Calculations on an N vacancy near the interface of Si3N4 on the polar faces of Al0.25Ga0.75N (3.3 Å into the Al0.25Ga0.75N from interface 2, the N face, (000-1), of Al0.25Ga0.75N against Si3N4, at a site bonded to 1 Al + 3 Ga) with HISS (remark: one site in one model; a metastable level in HSE06; the same calculation in HSE06 missed its lab check) yield a (+2/+1) charge transition level above the VBM of Al0.25Ga0.75N of 1.25 eV, a (+1/0) charge transition level above the VBM of Al0.25Ga0.75N of 3.78 eV and a (0/-1) charge transition level above the VBM of Al0.25Ga0.75N of 2.82 eV.
With HISS, we obtain for vacant O site near the boundary between Al2O3 and Al0.25Ga0.75N(0001) (interface 1, Al0.25Ga0.75N (0001) (Ga face)/amorphous Al2O3, d = 0.8 Å into the Al2O3) (remark: one site in one model; a metastable level in HSE06; a nearby site is lower; a lower state of another sort isn't counted; a lower structure may be missing; the same calculation in HSE06 missed its lab check) a (+2/+1) charge transition level above the VBM of Al0.25Ga0.75N of 2.91 eV.